Simulation summary

When a surface Pt atom (bonded to 9 Pt, and to Xe of the adsorbate; level with the adsorbate-free surface's top heavy atom) beside reacted XeF2 (split into Xe (on Pt) and 2 × F (on Pt)) on clean Pt(111) (coverage 0.94 per nm²) is calculated with r2SCAN ΔSCF on r2SCAN+rVV10 geometries (remark: its lab check passed, but had no case like this; other products may be lower), the core-level Pt 4f7/2 binding energy (from the Fermi level, calibrated to one measured line) is 70.75 eV, the core-level Pt 4f7/2 binding-energy shift (relative to the substrate's own line) is -0.31 eV, the initial-state part of the Pt 4f7/2 shift (relative to the substrate's own line) is -0.40 eV and the final-state (screening) part of the Pt 4f7/2 shift (relative to the substrate's own line) is 0.09 eV.